Simulation summary

With ωB97X-D3(BJ), we obtain for the gas-phase reaction ScCl₃ + PH₃ → Sc(PH₂)Cl₂ + HCl a Sc-Cl distance (reacting bond in the first reactant) of 2.27 Å, a Sc-Cl Mayer bond order (reacting bond in the first reactant) of 1.09, a Hirshfeld charge on the Sc in the first reactant of 0.70 e, a H-P distance (reacting bond in the second reactant) of 1.42 Å and a H-P Mayer bond order (reacting bond in the second reactant) of 0.98.